Formula & Symmetry & System & Method & Result \\
\hline
Ga$_{3}$InTe$_{4}$ & P3m1, no. 156 & uniaxially strained by +1.5% along [1-100] & PBE+D3 & E$_{strain}$ 1.239 meV atom⁻¹; σ (uniaxial, tension positive) 0.827 GPa \\
MnP-type FeP & - & applied [010]–[001] shear of +2.25% & PET-OMat-S (machine-learned potential) & E$_{strain}$ 2.798 meV atom⁻¹; shear stress τ 3.508 GPa \\
AlAsIn$_{2}$Sb$_{2}$ & Imm2, no. 44 & -3% equibiaxial strain in (001) & SevenNet-0 (machine-learned potential) & E$_{strain}$ 9.478 meV atom⁻¹; avg. in-plane stress (+ = tension) -1.630 GPa \\
GeSi$_{3}$ & Cmcm, no. 63 & uniaxially strained by +3% along [001] & MACE-MPA-0 (machine-learned potential) & E$_{strain}$ 6.954 meV atom⁻¹; σ (uniaxial, tension positive) 3.476 GPa \\
Cd$_{4}$O$_{5}$Zn & R-3m, no. 166 & +0.8% equibiaxial strain in (0001) & PBEsol & E$_{strain}$ 0.933 meV atom⁻¹; avg. in-plane stress (+ = tension) 1.646 GPa \\
AsCuMn & Pmm2, no. 25 & +1% equibiaxial strain in (001) & SevenNet-l3i5 (machine-learned potential) & E$_{strain}$ 0.894 meV atom⁻¹; avg. in-plane stress (+ = tension) 0.973 GPa \\
Co$_{3}$Cu & P-3m1, no. 164 & under biaxial strain of +1.5% in the (11-20) plane, other dimensions fixed & PET-OMat-S (machine-learned potential) & E$_{strain}$ 5.828 meV atom⁻¹; avg. in-plane stress (+ = tension) 5.486 GPa \\
Ni6SbTe2 & I4mm & +1.12% shear strain between [001] and [100] & PET-OMAD-S (machine-learned potential) & E$_{strain}$ 0.285 meV atom⁻¹; shear stress τ 0.558 GPa \\
NbW2Mo2 & Cm & +3.6% biaxial strain in the (001) plane, other dimensions held & PET-MAD-S 1.6 (machine-learned potential) & E$_{strain}$ 55.90 meV atom⁻¹; avg. in-plane stress (+ = tension) 14.67 GPa \\
α-CsSnI3 & Pm-3m & +1.6% uniaxial strain along [001], other dimensions held & PW91 & E$_{strain}$ 1.349 meV atom⁻¹; σ (uniaxial, tension positive) 0.534 GPa \\
SnGeO4 & Cmmm & +3% uniaxial strain along [001], other dimensions held & rigid-ion Morse (force field) & E$_{strain}$ 13.13 meV atom⁻¹; σ (uniaxial, tension positive) 12.74 GPa \\
SeSn$_{3}$Te$_{2}$ & I4/mmm, no. 139 & applied [001]–[100] shear of +1.8% & PET-OMat-S (machine-learned potential) & E$_{strain}$ 0.261 meV atom⁻¹; shear stress τ 0.168 GPa \\